First-principles data

Compound, Symmetry, Case, Theory, Result
Tl₂ZnS₄, I4̄, -, r2SCAN+rVV10, density 5.85 g/cm³; cohesive energy 3.07 eV/atom
PbLaO2Cl, C2/m, -, r²SCAN, magnetic moment 0.00 μB/atom
ZrTaN₃, C2/m, -, r²SCAN, magnetic moment 0.00 μB/atom
PtHgCd₂, P4/mmm, -, r²SCAN, magnetic moment 0.00 μB/atom
Th2AgSi3, P-6m2, -, GGA-PBEsol, volume 20.7 Å³/atom
LiRaH₃, Pm3̄m, -, r²SCAN, volume 13.9 Å³/atom
D022 NbAl3, I4/mmm, -, "phonons alone in PBEsol, at 300 K", mean free path of electrons at 300 K 42.2 nm
NaSb(CO₃)₂, R3̄, -, r²SCAN, electronic permittivity by r2SCAN 3.57
SrAu₂, P6/mmm, -, r2SCAN+rVV10, calculated band gap 0.00 eV
PtGeSe, Pca21, temperature: 300, Boltzmann equation in PET-OMAD (on a structure that the potential relaxed and DFT didn't), free path beyond which half of the heat is carried at 300 K by the Boltzmann equation in a learned potential 124.5 nm
KLiHgS₂, I4̄m2, -, r2SCAN+rVV10, volume 22.7 Å³/atom
Ca₄ICl₃F₄, P4mm, -, r2SCAN+rVV10, change of the mean refractive index with pressure 28.92 10⁻³ per GPa; largest stress-optic coefficient 11.2 per TPa; largest acousto-optic figure of merit for longitudinal sound 41.87 10⁻¹⁵ s³/kg; largest Brillouin figure n⁷p²/ρv 255.9 10⁻⁹ m² s/kg
Li₄Ni₃FeO₈, P1̄, -, r2SCANh, magnetic moment 0.00 μB/atom
Ra2TiO4, Pna21, -, r²SCAN, formation energy -3.19 eV/atom
Ca2HfZrN4, R-3m, -, "HSE06, on the structure from r2SCAN, of the electrons alone, at long wavelengths", refractive index in HSE06 2.702; birefringence in HSE06 0.252
bismuth scandate, C2/c, -, HSE06, calculated band gap 3.98 eV
CaHgOBr₂, P2₁/m, -, DD-r2SCANH with spin-orbit coupling, calculated band gap 4.58 eV
CsAlS2, C2/c, -, r²SCAN, density 2.97 g/cm³; energy above competing phases -80 meV/atom; cohesive energy 4.10 eV/atom
Y₂PSe, I4₁/amd, -, "PBEsol, quasi-harmonic to first order", mean linear thermal expansion from 300 to 1000 K by PBEsol 10.3 10⁻⁶/K; mean linear thermal expansion at 300 K by PBEsol 9.7 10⁻⁶/K; mean Grüneisen parameter at 300 K by PBEsol 1.47
ZrRuBi, F4̄3m, -, GGA-PBEsol, resistivity at 300 K 55.2 μΩ cm
KTeSe, I4̄2d, -, r2SCAN+rVV10, formation energy -0.78 eV/atom
Ac₂CoGaO₆, Fm3̄m, element: Ac, "r2SCAN+U, harmonic", "lowest optical phonon at Γ (negative if imaginary) by r2SCAN+U 12 cm⁻¹; highest phonon at Γ without the LO shift by r2SCAN+U 738 cm⁻¹; lowest phonon among the waves that double the cell (negative if imaginary) by r2SCAN+U 75 cm⁻¹; most imaginary phonon (negative, or 0 if there is none) by r2SCAN+U 0 cm⁻¹; top of the phonon spectrum by r2SCAN+U 738 cm⁻¹; mean phonon frequency by r2SCAN+U 313 cm⁻¹"
GaSiO₂(PO₄), P1, -, r²SCAN, magnetic moment 0.00 μB/atom
YP2O6F, Cmcm, -, r²SCAN, magnetic moment 0.00 μB/atom